Computed values

| Formula | Symmetry | System | Functional | Remark | Energy relative to the P-4m2 order [meV/atom] |
|---|---|---|---|---|---|
| AlGaAs2 | Ima2 | - | GFN1-xTB (tight binding) | - | 2.500 |
| Ga2NP | Ima2, orthorhombic | C2-type ordering | SCAN | doubtful: it includes the strain energy of another functional's geometry | 18.85 |
| PbSiGe2 | Ima2 | C2 order | DFT (r2SCAN) | doubtful: it includes the strain energy of another functional's geometry | 12.43 |
| In4PAs3 | I-42m | - | PW91 | doubtful: it includes the strain energy of another functional's geometry | -0.936 |